Simulation summary

- Σ5 (310)/[001] symmetric tilt boundary in face-centred cubic Ir, tension normal to the boundary at 0 K, lateral lattice fixed, 44-site bicrystal, minimum width 3.9 Å, boundary spacing 14 Å, 450 eV cutoff: r2SCAN meta-GGA mean lateral stress at the highest normal stress, tension positive 17.4 GPa, shear component of the traction on the boundary plane at the maximum normal stress 0.0 GPa